First-principles data

amorphous HfO2 surface bearing 6.7 OH groups per nm², reaction C2H5* + H2O → C2H6O + H* at a full inhibitor layer of iodoethane (bound by EtI → C2H5* + I*; 1.7 per nm²), slab cell with a surface area of 1.19 nm²
functional: ωB97M-V//r²SCAN+rVV10
remark: r2SCAN+rVV10 missed its lab check on layers' densities and losses; one patch of a glass that a learned potential made; other bonds change too
reaction energy to the fully separated products, referenced to the separated reactants: 0.29 eV
E_des of the gaseous product: 1.10 eV